First-principles data

crystal & case & functional & remark & result \\
\hline
bare Ru(0001) slab & Cl atom (in Cl3Si; bonded to Si, and to Ru of the surface; one of 2 alike) of the adsorbed product of the step SiCl4 → SiCl3* + Cl*, surface coverage 0.99 nm⁻² & r2SCAN ΔSCF on r2SCAN+rVV10 geometries & not checked against measurements; the product may have lower forms & ΔBE(Cl 2p3/2) vs. Cl bonded to Si in SiCl4(g) (adsorbate-free surface work function Φ added) -2.48 eV; Cl 2p3/2 BE shift, initial-state part (adsorbate-free surface WF added, reference: Cl bonded to Si in gas-phase SiCl4) 0.46 eV; Cl 2p3/2 BE shift due to final-state effects, referenced to Cl bound to Si in SiCl4 vapor (WF of the adsorbate-free surface added to the BE) -2.94 eV \\
silicon (100) surface (2×1) whose dimers each carry one hydrogen atom and one NH2 group, with all the groups on the same side of the row & Cl atom (bonded to Si; Cl-Si 2.11 Å; one of 3 alike) of intact adsorbed SiCl4, surface coverage 0.85 nm⁻² & r2SCAN ΔSCF on r2SCAN+rVV10 geometries & not checked against measurements & chemical shift ΔEb of the chlorine 2p3/2 binding energy relative to chlorine bonded to silicon in SiCl4 vapour -3.08 eV; Cl 2p3/2 CLS in the initial-state approximation, relative to Cl bonded to Si in isolated SiCl4 molecules -1.23 eV; final-state effect on the Cl 2p3/2 core-electron binding energy shift from Cl bonded to Si in gaseous SiCl4 -1.85 eV \\